r2SCAN meta-GGA run on MnBi (P63/mmc), (10-10) surface, 11.0 Å film (remark: doubtful) finished: spin polarization near the Fermi level = -3.35 %
revPBE run on IrPtAg2 (Pmm2) finished: spin polarization near the Fermi level = -4.82 %, largest single-site spin moment (m_max) = 0.190 μB
DFT (PBEsol) run on CoPt2Cu(110) (Pmmm), 4.3 Å film (remark: doubtful) finished: spin polarization near the Fermi level = -41.28 %
DFT (PBEsol) run on tetrataenite (NiFe), (110)-oriented surface, 5.2 Å film (remark: doubtful) finished: spin polarization near the Fermi level = -58.91 %
DFT (PBE) run on Fe2CoNi(110) (P4/mmm), 4.1 Å film (remark: doubtful) finished: spin polarization near the Fermi level = -62.02 %
DFT (PBEsol) run on HgFeAl4S8 (F-43m), neutral vacancy on the S sublattice (V_{S}) (next to 3 Al and 1 Fe), 28-atom cell finished: spin polarization near the Fermi level = -91.10 %, net spin magnetisation per cell = 6.039 μB, largest single-site spin moment (m_max) = 2.756 μB
DFT (PBE) run on Co3RhAl4 (Im-3m), substitutional Fe on the Al site (Fe_{Al}), 1 in 16 finished: spin polarization near the Fermi level = 10.66 %
DFT (PBE) run on CoPtAuCu(110) (Pmm2), 8.9 Å film (remark: doubtful) finished: spin polarization near the Fermi level = -67.58 %
DFT (PBEsol) run on FeCo3(11-20) (P-6m2), 7.4 Å film (remark: doubtful) finished: spin polarization near the Fermi level = -69.86 %
DFT (PBE) run on PdNi2(10-10) (P-3m1), 4.6 Å film finished: spin polarization near the Fermi level = -80.01 %
r2SCAN+rVV10 run on VCo2Al (Fm-3m), neutral V vacancy, 32-atom cell (remark: doubtful: the average over energy may be far from the value at the Fermi level itself, and can even change the other way) finished: spin polarization near the Fermi level = 62.35 %
DFT (PBE) run on stannite-type Cu2CoSiS4, neutral Si-on-Cu antisite (Si_{Cu}), 32-atom cell (remark: not the ground state) finished: spin polarization near the Fermi level = -85.02 %, net spin magnetisation per cell = 9 μB, largest single-site spin moment (m_max) = 1.811 μB
DFT (PBE) run on In2MnFeO6 (P-6m2), neutral vacancy on the In sublattice (V_{In}), 30-atom cell (remark: doubtful) finished: spin polarization near the Fermi level = 4.44 %
DFT (PBEsol) run on Co2FeAl (Fm-3m) (remark: doubtful: the average over energy may be far from the value at the Fermi level itself, and can even change the other way) finished: spin polarization near the Fermi level = -4.12 %
DFT (PBEsol) run on Fe5Co4Ni (Cmmm), substitutional Mn on the Fe site (Mn_{Fe}) (next to 4 Co and 4 Ni), 10% Mn finished: spin polarization near the Fermi level = -58.62 %, net spin magnetisation per cell = 42.86 μB, largest single-site spin moment (m_max) = 3.100 μB
DFT (PBE) run on aluminum (Al), film, in (0001) orientation,, about 12 Å thick, with Co for the outermost Al finished: spin polarization near the Fermi level = -46.11 %, largest single-site spin moment (m_max) = 1.240 μB